First-principles data

HSE06 on r2SCAN geometries predicts that a Zn atom (neighbours O at 1.91, 1.98, 2.08 and 2.24 Å; H at 1.79 Å; nearest metal In at 3.08 Å; 1.79 Å from the defect) at interstitial H (charge -1; as H on metal; nearest metals Zn at 1.8 Å, In at 2.0 Å, Ga at 2.8 Å, Ga at 3.1 Å and In at 3.2 Å) in amorphous-phase InGaZnO<sub>4</sub> (remark: such values missed their lab check; a learned potential made the glass; usually not the lowest form at this charge) has a C_Q(⁶⁷Zn) of -22.9 MHz and an asymmetry parameter η of the electric field gradient tensor of 0.75.